Calculated properties

compound & symmetry & system & functional & remark & ionization energy [eV] \\
\hline
SnGe4Si & Cm, monoclinic & (010) surface, 6.1 Å film with H-terminated surfaces & DFT-HSE06 & - & 4.93 \\
Po2Bi2S & R-3m, rhombohedral & 2D form, number of layers: 1 & SG4 & - & 4.75 \\
Ca3InN3 & P63/m & (0001) surface, 7.5 Å film & HISS+SOC & - & 4.69 \\
Rb2TiBr4I2 & C2/m, monoclinic & (110) surface, 12.4 Å slab & DFT-r2SCAN & - & 6.12 \\
K2CN2 & C2/m, monoclinic & (100) surface, 8.1 Å slab & HISS & - & 4.16 \\
Ge2Si5 & C2/m & (100) surface, 15.7 Å film, hydrogen-capped & DFT-r2SCAN & - & 4.74 \\
KAuCdS2 & P2/c, monoclinic & (010) surface, 10.7 Å slab & DFT-PBEsol & - & 5.02 \\
ordered Sb2S0.5Te2.5 & Cm, monoclinic & 2D form, number of layers: 1 & DFT (LDA) & doubtful & 5.09 \\
Pb2CdS3 & Cmcm, orthorhombic & (001) surface, 8.7 Å slab & DFT-HSE06 & - & 4.96 \\
Sr4PbSe5 & I4/m, tetragonal & (100) surface, 9.8 Å slab & DFT-r2SCAN & - & 4.45 \\
N2S3Cl2 & P21 & sheet, 3 layers & HSE06+D3 & doubtful & 6.44 \\
Cd2OS & Cm, monoclinic & (010) surface, 5.8 Å slab & DFT-r2SCAN & - & 5.87 \\
InTe & R-3m, rhombohedral & 2D form, 3-layer stack & HSE06+D3 & - & 5.29 \\
ordered Mg0.25Hg0.25Zn0.5S & R3m, rhombohedral & (11-20) surface, 5.9 Å slab & DFT-PBEsol & - & 5.96 \\
CdI2-type SiS2 & P-3m1, trigonal & 2D form, 3-layer stack & rMS-RPBEl & - & 6.43 \\
GaAsO4 & C2221 & (110) surface, 5.0 Å film & DFT-r2SCAN & - & 8.76 \\
InSeF & C2/m, monoclinic & 2D form, 2-layer stack & BEEF-vdW & - & 6.37 \\
3R-ScAgO2 & - & (11-20) surface, 4.8 Å slab & DFT-PBEsol & - & 4.68 \\
RbBeCl3 & Cmc2_1, orthorhombic & (010) surface, 20.6 Å slab & HSE12s & - & 7.84 \\
2H-CdI2 & - & 2D form, 3-layer stack & r2SCAN+rVV10 & - & 6.60 \\
ScSCl & Pmmn & sheet, 1 layer & TASK & - & 7.24 \\
Rb2PBr5 & - & film, in (100) orientation,, thickness ≈ 12 Å, indices referred to the ordered cell, I substituted for the outermost Br & DFT-HSE06 & - & 6.26 \\
CaMnF6 & C2/m & (100) surface, 11.7 Å film & HSEsol & - & 10.55 \\
Sc2BiSbO8 & Cmmm, orthorhombic & (010) surface, 3.5 Å slab & HISS & - & 8.02 \\